Calculated properties

At the GGA-PBEsol level, the (001) surface of MnP-type PdGe in Pnma (9.3 Å film) shows an electronic density of states near the Fermi level (within about 0.2 eV) of 0.544 states/eV per atom. According to GGA-PBE, the (110) surface of inverse Heusler Mn2RuSi in F-43m (4.1 Å film) has an electronic density of states near the Fermi level (within about 0.2 eV) of 0.699 states/eV per atom, a spin polarization near EF of -22.50 % and a maximum local spin moment of 3.803 μB. At the WC level, the (110) surface of B2 PtAl in Pm-3m (6.6 Å film) shows an electronic density of states near the Fermi level (within about 0.2 eV) of 0.390 states/eV per atom. According to GGA-PBE, a WCoP(100) slab in Pnma (11.6 Å thick film) has an electronic density of states near the Fermi level (within about 0.2 eV) of 0.787 states/eV per atom. At the r²SCAN level, an AlCo2Ta(110) slab in P4/mmm (7.9 Å thick film) shows an electronic density of states near the Fermi level (within about 0.2 eV) of 0.948 states/eV per atom. At the optB88-vdW level, PdTaNbS6 in Cm shows an electronic density of states near the Fermi level (within about 0.2 eV) of 0.159 states/eV per atom. According to PBE+rVV10L, a Pb7La3(010) slab in Cmmm (13.0 Å thick film) (remark: doubtful) has an electronic density of states near the Fermi level (within about 0.2 eV) of 0.545 states/eV per atom. At the LDA level, a (111) surface slab of In2Au (thickness ~11 Å, Sn replacing the outermost In atoms) (remark: doubtful) shows an electronic density of states near the Fermi level (within about 0.2 eV) of 0.393 states/eV per atom. At the WC level, the (111) surface of Mg3Sc in Pm-3m (7.8 Å film) shows an electronic density of states near the Fermi level (within about 0.2 eV) of 1.000 states/eV per atom. According to GGA-PBE, PdZnAl in F-43m has an electronic density of states near the Fermi level (within about 0.2 eV) of 0.405 states/eV per atom and a Fermi-surface average of vF of 10.32 10⁵ m/s. According to GGA-PBEsol, a RhMo(11-20) slab in P-6m2 (8.2 Å thick film) has an electronic density of states near the Fermi level (within about 0.2 eV) of 1.226 states/eV per atom. According to r²SCAN, a FeB-type titanium monosilicide(010) slab (10.9 Å thick film) has an electronic density of states near the Fermi level (within about 0.2 eV) of 0.510 states/eV per atom.